Within DFT (PBEsol), migration of the Ga interstitial in InP (indium monophosphide) (path: the lowest for long-range travel, charge +1) (remark: the same calculation in r2SCAN missed its lab check) is found to have a migration volume ΔV$_m$ = ∂E$_m$/∂P of 2.2 Å^3, a slope of migration energy vs. tensile biaxial strain in the (001) plane of -8 meV/%, a minimum strain derivative of the migration barrier over orientations, uniaxial stress along [110] (tensile strain positive) of -37 meV/% and a largest (most positive) strain coefficient of the migration energy among orientations, under uniaxial tension along [110] of 29 meV/%.